Calculated properties

Within r²SCAN+U+rVV10, MoO2 (molybdenum dioxide) (No. 160) is found to have an E_exf per unit area of 23.8 meV/Å^2, an E_exf of 54 meV/atom, an ionization potential (IP) of the isolated layer of 7.07 eV and an electron affinity of an isolated layer of 6.18 eV.
Within r²SCAN+rVV10, La2GeI2 (No. 166) is found to have an E_exf per unit area of 12.8 meV/Å^2, an E_exf of 44 meV/atom and an ionization potential (IP) of the isolated layer of 5.07 eV.
Within r²SCAN+rVV10, NiMnTe2 (nickel manganese telluride) (No. 14) is found to have an E_exf per unit area of 23.5 meV/Å^2, an E_exf of 74 meV/atom, a N(E_F) of the monolayer of 0.38 per eV per atom, a Φ_monolayer of 4.64 eV and a single-layer total magnetization of 3.12 μB per formula unit.
Within r²SCAN+rVV10, ZrNbSe4 (zirconium niobium selenide) (No. 12) is found to have an E_exf per unit area of 22.2 meV/Å^2, an E_exf of 84 meV/atom, an exfoliation energy relative to a lower-energy bulk stacking of 22.5 meV/Å^2, a N(E_F) of the monolayer of 0.39 per eV per atom and a Φ_monolayer of 5.20 eV.
SiSe2 (silicon diselenide) (No. 14) was studied in r²SCAN+rVV10, where its E_exf per unit area equals 11.4 meV/Å^2, its E_exf equals 54 meV/atom, its ionization potential (IP) of the isolated layer equals 6.05 eV, its electron affinity of an isolated layer equals 3.30 eV and its out-of-plane distance between a layer's outermost nuclei equals 3.76 Å.
Within r²SCAN+rVV10, SiP (silicon phosphide) (No. 166) is found to have an E_exf per unit area of 17.7 meV/Å^2, an E_exf of 48 meV/atom, an ionization potential (IP) of the isolated layer of 6.13 eV and an electron affinity of an isolated layer of 4.18 eV.
C22H18CuN2O18Yb2 (No. 2) was studied in r²SCAN+rVV10, where its E_exf per unit area equals 18.1 meV/Å^2, its E_exf equals 25 meV/atom and its ionization potential (IP) of the isolated layer equals 5.42 eV.
Within r²SCAN+rVV10, CuV2F12 (copper vanadium fluoride) (No. 2) is found to have an E_exf per unit area of 15.8 meV/Å^2, an E_exf of 23 meV/atom, an ionization potential (IP) of the isolated layer of 8.17 eV and an electron affinity of an isolated layer of 7.04 eV.